Compound; Symmetry; System; Functional; Remark; Result
Ir(111) surface with a 1/4 ML (2×2) oxygen overlayer in fcc hollow sites; -; C atom (bonded to H and 2 C, and to O of the surface) of intact adsorbed benzene, coverage = 0.98/nm2; PBEsol ΔSCF on r2SCAN+rVV10 geometries; "not checked against measurements; a bond of the surface opens"; core-level C 1s binding-energy shift (relative to C bonded to H and 2 C in gaseous C6H6, after adding the adsorbate-free surface's work function) 0.80 eV
baddeleyite (ZrO₂); -; boron substitutional on zirconium (BZr); r²SCAN; -; "number of unpaired electrons in the +2 charge state 1; number of unpaired electrons in the +1 charge state 0.0; number of unpaired electrons in the 0 charge state 1; number of unpaired electrons in the -1 charge state 0.0"
gaseous Rh(acac)(C2H4)2; -; acac: acetylacetonato; ωB97M-V//PBE0-D3(BJ); -; ground-state spin multiplicity (2S+1) 1
aqueous Si(NH₂)₃-OSiH₃ + HF reaction (Si–O cleavage, silicon oxynitride cluster model); -; 3 extra explicit H2O, [etchant] = 1 M, associative pathway; r2SCAN-D4/SMD//B3LYP-D4; "this method missed its lab check; the change with temperature is unreliable; probably overstates the barrier, as another protonated group would leave first"; log10 of the Eyring rate constant per bond (s⁻¹) at 80 °C and 1 M etchant 1.6
Mo; Im-3m; (100) cleavage through a layer of interstitial H, H areal density 20.14 nm⁻², i.e. 2 per 2D primitive cell, uncharged cell, interlayer spacing 1.58 Å at the cut; PBEsol on rescaled r2SCAN geometries; "not checked against measurements; may be of another magnetic state"; "change in the work of rigid separation from the pure host value, per hydrogen atom -1.01 eV; rigid-block cohesive strength estimated at the separation of maximum traction in r2SCAN 32.0 GPa; relative change in cohesive strength vs. the pure crystal (estimated at the r2SCAN peak-stress separation) -24.1 %"
breaking of the Si-N bond of the SiN_x model cluster Si(NHSiH₃)₂(NH₂)-NH₂ by the HF/H₃O⁺ pair in water; -; 3 further explicit waters, etchant at 1 mol/L, its parts already together, a second alternative to the lowest path found, associative path; ωB97M-V/C-PCM//B3LYP-D4; "this method missed its lab check; rough, as a constrained structure stands in for a saddle; ωB97M-V's Si-N barriers are far below those from measured etch rates"; activation free energy at 25 °C (largest rise from the reactants or any earlier minimum) 32.9 kJ/mol
wurtzite Al0.67Sc0.33N with Mg on 2.08% of the cation sites and Hf on 2.08% of the cation sites; -; stress-free, one quasi-random Al30Sc16HfMgN48 cell; HSE06 on r2SCAN+rVV10 geometries; this method missed its lab check; calculated band-gap energy (counting any defect levels) 4.61 eV
gaseous RuFCl2⁺; -; triplet, cation of: dichlorofluororuthenium; PBE0-D3(BJ)//ωB97X-D3(BJ); a ground state's spin is unsure; electronic energy of the quintet relative to the triplet 0.01 eV
zinc-blende SiGe; F-43m; S migration by the interstitial mechanism, an ordered alloy, path: the lowest for long-range travel, charge 0; r²SCAN; "a rival form or path lies close; not checked against measurements"; "energy barrier to migration with the cell volume changed hydrostatically by -1.5% 1.546 eV; energy barrier to migration with the cell volume changed hydrostatically by +1.5% 1.540 eV; minimum hopping barrier among orientations at ε_biaxial = -2% in the (001) plane 1.152 eV; minimum hopping barrier among orientations at ε_biaxial = +2% in the (001) plane 1.339 eV; migration energy at -1% strain under uniaxial stress along [110], most favorable orientation 1.502 eV; migration energy at +1% strain under uniaxial stress along [110], most favorable orientation 1.562 eV"
bare C54 TiSi₂(001) surface; -; "reaction HfCl4 → HfCl3* + Cl* at a full inhibitor layer of bis(dimethylamino)dimethylsilane (bound by SiMe2(NMe2)2 → SiC4H12N* + C2H6N*; 1.3 per nm²), less one molecule per cell,, cell footprint 1.57 nm², gas pressure set to 10 Pa"; transition-state theory on r2SCAN+rVV10; "not checked against measurements; no saddle was found; the products lie above the transition state; the slab has a lower form; with estimated vibrations"; log10(r_fwd / s⁻¹) per site at 250 °C, reverse reaction neglected 4.1
bare W(100); -; one impact of a neutral 15 eV He atom, incident along the normal, on a line that passes 1.45 Å from W at the top and 1.35 Å from W 1.5 Å below the top, slab at 0 K; RPBE molecular dynamics; "not checked against measurements; the slab relaxed to another structure in this functional; one trajectory, not a mean"; "relaxed depth of the He that stays (below the host's highest atom, negative above it) 2.0 Å; distance from the He that stays to the nearest W atom (after relaxing) 1.73 Å; number of the slab's bonds left broken (between the atoms that remain, after relaxing) 1; number of new bonds in the slab (between the atoms that remain, after relaxing) 0.00"
breaking of the Ge-O bond in a cluster model of GeO₂, GeCl₃-OGeH₃, on reaction with F⁻ in the aqueous phase; -; 3 extra explicit H2O, [etchant] = 1 M, associative pathway; r2SCAN-D4/SMD//B3LYP-D4; "this method missed its lab check; in ωB97M-V/SMD it lies below a neighboring minimum, so is no barrier from that side"; free energy of the Ge–F bond-forming transition state TS1 relative to the isolated reactants at 25 °C 40.4 kJ/mol
N on O's site in amorphous In-Ga-Zn oxide (In:Ga:Zn = 2:1:1); -; at an O site originally bonded to Ga at 1.83 Å, Ga at 1.88 Å, In at 2.12 Å; HISS; "a learned potential made the glass; not checked against measurements, and a related check on crystals missed; a single hole may be bound too weakly; one site in one model"; effective Hubbard correlation energy U of the defect 0.18 eV
zinc-blende GaAs; F-43m; vacancy of Ga, net spin 1 μB at charge -2 and 0 μB at charge -3; r²SCAN; "from an extrapolated curve; such values missed their lab check"; "relaxation energy in charge state -2, from the equilibrium geometry of charge state -3 0.09 eV; electron–phonon coupling strength (Huang–Rhys factor) in charge state -2, from the geometry of charge state -3 7.3"
distorted cubic TaN(100) without adsorbates; -; "surface Ta atom (bonded to 5 N, and to C of the adsorbate; 0.5 Å below the adsorbate-free surface's top heavy atom; one of 2 alike) beside reacted InMe3 (split into CH3In (on Ta) and 2 × CH3 (on Ta)), coverage = 0.65/nm2"; PBEsol ΔSCF on r2SCAN+rVV10 geometries; "its lab check passed, but had no case like this; the thin slab distorts; the surface is metastable, as it has a lower form; the slab is probably too thin, so it may be 0.4 eV off; its calibration, in a metal, may not carry over; other products may be lower"; BE(Ta 4f7/2) relative to the Fermi edge with single-line experimental calibration 23.63 eV
clean Cu(111); -; "tricarbonyl(trimethylenemethane)ruthenium adsorbed on a full inhibitor layer of iodoethane (bound by EtI → C2H5* + I*; 2.7 per nm²), less one molecule per cell,, cell footprint 1.48 nm², gas pressure set to 10 Pa"; transition-state theory on r2SCAN+rVV10; "not checked against measurements; with estimated vibrations"; log10 of the equilibrium fractional coverage by the intact molecule at 250 °C, ignoring reactions -6.9